{"formula": "Ge-alloyed SrZrO₃ perovskite with 1 Ge on the Zr sublattice per 8 formula units", "case": "unstressed P1̄ structure", "xc": "PBEsol", "remark": "not checked against measurements", "lowest zone-center optical phonon (40-atom cell, no LO-TO splitting) [cm-1]": 58, "highest zone-center optical phonon (40-atom cell, no LO-TO splitting) [cm-1]": 796}
{"formula": "Si(100)-(2×1) with the dangling bond of every dimer atom saturated by one H", "case": "Cl atom (bonded to Nb; Cl-Nb 2.26 Å) of intact adsorbed NbCl5, θ = 0.85 nm⁻²", "xc": "PBEsol ΔSCF on r²SCAN+rVV10 geometries", "remark": "not checked against measurements; less sure, as electrons probably drifted into a level that the hole pulls down", "core-level Cl 2p3/2 binding-energy shift (relative to Cl bonded to Nb in gaseous NbCl5, a mean over 5 such atoms) [eV]": -1.52}
{"formula": "bulk GaP (F-43m) in which 3.12% of the gallium sites are occupied by magnesium (impurity density 7.7×10²⁰ cm⁻³)", "case": "neutral dopants in a periodic supercell, undoped r2SCAN lattice parameters, without SOC", "xc": "r2SCAN", "remark": "the same calculation in HSE06 missed its lab check", "theoretical change in the band gap on doping (between the host-like band edges) [eV]": -0.010}
{"formula": "Li on Mo's site in amorphous Mo2C", "case": "mean over sites", "xc": "PBEsol on r²SCAN geometries", "remark": "not checked against measurements; a learned potential made the glass", "substitution energy (against bulk Li and bulk Mo) [eV]": 0.61}